Calculated properties

Crystal; Space group; Method; Result
Au₅Sb₃; P4/mmm; DFT (r2SCAN); "mean Bader effective charge QB of Au -0.27 e; mean Bader effective charge QB of Sb 0.46 e"
RuRh4Al5; P4/mmm; DFT (r2SCAN); "mean Bader effective charge QB of Ru -2.37 e; mean Bader effective charge QB of Rh -2.02 e; mean Bader effective charge QB of Al 2.09 e"
Mg7Si8O22F2; Pnnm; DFT (r2SCAN); "mean Bader effective charge QB of Mg 1.77 e; mean Bader effective charge QB of Si 3.34 e; mean Bader effective charge QB of O -1.70 e; mean Bader effective charge QB of F -0.91 e"
Sr₂CaPt₇Si₂; R-3m; DFT (r2SCAN); "mean Bader effective charge QB of Sr 1.38 e; mean Bader effective charge QB of Ca 1.47 e; mean Bader effective charge QB of Pt -1.04 e; mean Bader effective charge QB of Si 1.52 e"
Y₅MgAl₃; P6₃/mcm; DFT (r2SCAN); "mean Bader effective charge QB of Y 1.27 e; mean Bader effective charge QB of Mg 0.42 e; mean Bader effective charge QB of Al -2.26 e"
Er₅Au₂Sb; I4/mcm; DFT (r2SCAN); "mean Bader effective charge QB of Er 1.36 e; mean Bader effective charge QB of Au -2.31 e; mean Bader effective charge QB of Sb -2.08 e"
Ag4TeS; Imma; DFT (r2SCAN); "mean Bader effective charge QB of Ag 0.29 e; mean Bader effective charge QB of Te -0.39 e; mean Bader effective charge QB of S -0.78 e"
Ca₃RhO₆; R-3; DFT (r2SCAN); "mean Bader effective charge QB of Ca 1.59 e; mean Bader effective charge QB of Rh 2.02 e; mean Bader effective charge QB of O -1.13 e"
BeSiO₃; Ibam; DFT (r2SCAN); "mean Bader effective charge QB of Be 1.77 e; mean Bader effective charge QB of Si 3.35 e; mean Bader effective charge QB of O -1.71 e"
Rb₂MgSnCl₆; Fm-3m; r2SCAN+rVV10; "mean Bader effective charge QB of Rb 0.90 e; mean Bader effective charge QB of Mg 1.74 e; mean Bader effective charge QB of Sn 1.38 e; mean Bader effective charge QB of Cl -0.82 e"
Rb₂Cr₂O₇; C2/c; DFT (r2SCAN); "mean Bader effective charge QB of Rb 0.91 e; mean Bader effective charge QB of Cr 2.18 e; mean Bader effective charge QB of O -0.88 e"
CrMnFeSb; F-43m; DFT (r2SCAN); "mean Bader effective charge QB of Cr 0.43 e; mean Bader effective charge QB of Mn 0.35 e; mean Bader effective charge QB of Fe -0.15 e; mean Bader effective charge QB of Sb -0.62 e"
HoHP₄O₁₂; P2₁/c; DFT (r2SCAN); "mean Bader effective charge QB of Ho 2.37 e; mean Bader effective charge QB of H 0.67 e; mean Bader effective charge QB of P 3.89 e; mean Bader effective charge QB of O -1.55 e"
K2BaCeS4; Imma; r2SCAN+rVV10; "mean Bader effective charge QB of K 0.81 e; mean Bader effective charge QB of Ba 1.44 e; mean Bader effective charge QB of Ce 1.98 e; mean Bader effective charge QB of S -1.26 e"
Sc₆Ag₂Al; Immm; DFT (r2SCAN); "mean Bader effective charge QB of Sc 1.10 e; mean Bader effective charge QB of Ag -2.06 e; mean Bader effective charge QB of Al -2.47 e"
Sr₂PdPt; P2₁/m; DFT (r2SCAN); "mean Bader effective charge QB of Sr 1.32 e; mean Bader effective charge QB of Pd -1.13 e; mean Bader effective charge QB of Pt -1.52 e"
Sr₂SbAs₂; P4/mbm; r2SCAN+rVV10; "mean Bader effective charge QB of Sr 1.39 e; mean Bader effective charge QB of Sb -0.19 e; mean Bader effective charge QB of As -1.30 e"
La₃Sn₇; Cmmm; DFT (r2SCAN); "mean Bader effective charge QB of La 1.35 e; mean Bader effective charge QB of Sn -0.58 e"
Cs₃CuSn₄; Pmmn; DFT (r2SCAN); "mean Bader effective charge QB of Cs 0.73 e; mean Bader effective charge QB of Cu -0.29 e; mean Bader effective charge QB of Sn -0.47 e"
Mg₂TaPd₈; C2/m; DFT (r2SCAN); "mean Bader effective charge QB of Mg 1.59 e; mean Bader effective charge QB of Ta 1.65 e; mean Bader effective charge QB of Pd -0.60 e"
NiPt3Ga; Cmcm; DFT (r2SCAN); "mean Bader effective charge QB of Ni 0.39 e; mean Bader effective charge QB of Pt -0.44 e; mean Bader effective charge QB of Ga 0.93 e"
Cm₅O₄(SeO₃)₂Cl₃; C2/m; DFT (r2SCAN); "⟨q_Bader⟩(Cm) 2.15 e; mean Bader effective charge QB of Se 2.12 e; mean Bader effective charge QB of Cl -0.76 e; mean Bader effective charge QB of O -1.27 e"
Ca₂ScIrO₆; P2₁/c; DFT (r2SCAN); "mean Bader effective charge QB of Ca 1.61 e; mean Bader effective charge QB of Sc 2.07 e; mean Bader effective charge QB of Ir 2.04 e; mean Bader effective charge QB of O -1.22 e"
Ti10VBi5; I422; DFT (r2SCAN); "mean Bader effective charge QB of Ti 0.85 e; mean Bader effective charge QB of V -0.65 e; mean Bader effective charge QB of Bi -1.58 e"